PtPdSe$_3$S (space group P1); HSE06+D3(BJ) (remark: doubtful: the cells may differ in a second way, such as a distortion that only some of them made, so their differences needn't come from the stated change); calculated band gap 0.40 eV
CrCu5 (space group C2/m); PBEsol; calculated band gap 0.00 eV